First-principles data

Ba2CeS4 (space group Pbam) was studied in perturbation theory (r2SCAN), where its electronic dielectric constant supplied to AMSET equals 5.7.
Within r2SCAN, BiSn4PTe4 (space group R3m) is found to have a cell volume per atom of 31.1 A^3/atom.
Within G₀W₀@r2SCAN, with spin-orbit coupling where it matters, at 300 K, SrBi2Ta2O9 (space group I4/mmm) is found to have a m*_DOS (electrons, G0W0) of 1.15 m₀.
Within the Boltzmann equation for a metal (on r2SCAN's electron-phonon coupling, with PBEsol's spin-orbit correction), osmium dioxide (OsO2) (space group P42/mnm) (spin-orbit: if heavy) is found to have a r2SCAN electron-phonon resistivity at 300 K, SOC-corrected where applicable of 26.76 uOhm cm, an electrical resistivity due to phonon scattering at 300 K in the direction of highest conductivity (r²SCAN plus any spin-orbit coupling correction) of 26.72 uOhm cm, a resistivity anisotropy ρ_max/ρ_min (r2SCAN, with any spin-orbit correction) of 1.00, a conduction-electron mean free path at 300 K calculated with r2SCAN plus any correction for spin-orbit interaction of 10.0 nm, a Drude transport lifetime τ_tr at T = 300 K of 24.5 fs and a line resistivity at 8 nm linewidth and 300 K (square cross-section, r2SCAN with any spin-orbit coupling correction) of 48.5 uOhm cm.
Ir4Si (space group Cmmm) was studied in r2SCAN, where its incompressibility equals 301 GPa.
Within HSE06, ZnInPS (space group R3m) is found to have a calculated minimum direct band gap of 1.70 eV.
Within r2SCAN+rVV10, Pb10Hf3Sn7O30 (space group R3) is found to have a density of 9.56 g/cm3, a formation energy ΔE_cp relative to the most competing phases of 25 meV atom⁻¹ and a cohesive energy of 5.23 eV atom⁻¹.
Within Meep, on r2SCAN+U with the gap of HSE06, Li2HfMoO6 (space group R3) is found to have a wire-grid extinction ratio (ER) at λ = 248 nm of 49.6 dB and a 248 nm transmittance as a wire-grid polarizer of 41 %.
Within PBEsol, the (2-1-11) face of Hf3O (space group P-31m) is found to have a specific surface energy of 1.90 J/m^2.
Within r2SCAN+rVV10, the (132) face of Cd4BeSe5 (space group I-4) is found to have a specific surface energy of 0.50 J/m^2.
Within r2SCAN, the (114) face of Be4ZnSiC4 (space group P-4m2) is found to have a work function of 4.55 eV.
Within r2SCAN, Zr4BeB7 (space group P6/mmm) is found to have a magnetization M of 0.00 μB/atom.
V2Mo (space group I4/mmm) was studied in r2SCAN, where its calculated VBM–CBM gap equals 0.00 eV.
Within Boltzmann equation in PET-OMat, on a structure that the potential relaxed and DFT didn't, Mg3VO4 (space group Pm-3m) (temperature: 300) (remark: without scattering by spins) is found to have a κ_lat along the b axis at 300 K from the phonon Boltzmann equation with a machine-learned potential of 26.93 W/m-K and a lattice thermal conductivity along [001] at 300 K obtained by solving the BTE with MLIP force constants of 26.93 W/m-K.
Within r2SCAN+rVV10, the (111) face of Li2InSb (space group Fm-3m) (remark: perhaps lowered by a distortion) is found to have a specific surface energy of 0.44 J/m^2.
The (100) surface of K2PdP2 (space group Cmcm) was studied in r2SCAN+rVV10, where its specific surface energy equals 0.56 J/m^2.